Simulation summary

Q: What does PBEsol give for the point defect V_Al (q = 0) in AlP (Imm2) ((110)-oriented, in-plane biaxial strain of -1%, supercell size 32 atoms)?
A: The mean outward shift of the defect site's first shell of neighbours is -0.141 Å and the largest shift of a host atom is 0.157 Å.

Q: What does PBEsol give for GaIn2B5N8 (Pm)?
A: The bulk modulus is 196 GPa.

Task: estimate the PBEsol result for the (010) surface of MgZn3O4 (Cm) (8.1 Å film).
Answer: surface energy 1.15 J/m²

Task: estimate the PBEsol result for the point defect Al_Sn (site 2 of 2) in MgCdSn2O6 (R3) (25% Al substitution).
Answer: lattice constant a 5.305 Å, lattice constant c 14.31 Å, mean distance from the doped site to its 6 nearest neighbours 1.957 Å and change in volume per atom -4.167 %

Q: What does rev-vdW-DF2 give for CdCl2 (R-3m)?
A: The mean electron mass is 0.35 electron masses.

Task: estimate the PBE result for AuAg (R-3m).
Answer: volume 18.0 Å³ per atom

Task: estimate the r²SCAN result for Pd4Ni2Ge3 (Amm2).
Answer: energy of formation -0.44 eV per atom

Task: estimate the r²SCAN result for the bcc Mo (111) surface (film thickness 5.4 Å) (remark: doubtful: it includes the strain energy of another functional's geometry).
Answer: surface energy 3.30 J/m²
When Mo (Im-3m) is measured, the mean surface energy is 2.6 J/m².

Q: What does PET-OMat-S (machine-learned potential) give for In2AlP3 (P3m1)?
A: The volume is 24.4 Å³ per atom.

Task: estimate the PBEsol result for TiGaO3 (R3c).
Answer: density 5.393 g/cm³, mean distance to the nearest neighbour 1.944 Å, lattice constant a 5.094 Å, lattice constant c 13.61 Å, mean distance from Ga to its 6 nearest neighbours 2.041 Å and mean distance from Ti to its 6 nearest neighbours 2.033 Å

Task: estimate the PET-OMAD-S (machine-learned potential) result for the (100) surface of AlSnN2Br (I-4m2) (3.7 Å film).
Answer: surface energy 0.36 J/m²

Task: estimate the SevenNet-l3i5 (machine-learned potential) result for the YFe2Si2 (100) surface (I4/mmm) (film thickness 7.8 Å).
Answer: surface energy 1.88 J/m²

Task: estimate the PBEsol result for In2AsSb (P3m1).
Answer: volume 31.1 Å³ per atom

Q: What does PET-MAD-S 1.6 (machine-learned potential) give for Mo2P2O (R-3m)?
A: The volume is 18.1 Å³ per atom.

Task: estimate the PBE+D3(BJ) result for the point defect Ti_Sb in tetradymite-type Sb2SeTe2 (R-3m) (7.14% Ti substitution) (remark: doubtful: the moment doesn't fit the electron count, so bands are partly filled on this k-mesh).
Answer: net spin moment of the cell 0.750 μB and largest spin moment on one atom 0.591 μB

Q: What does rVV10 give for a two-dimensional crystal of WTe2 (R3m) (4-layer stack)?
A: The mean distance to the nearest neighbour is 2.768 Å, the height between the outermost atoms is 25.13 Å and the mean spacing of the layers is 7.159 Å.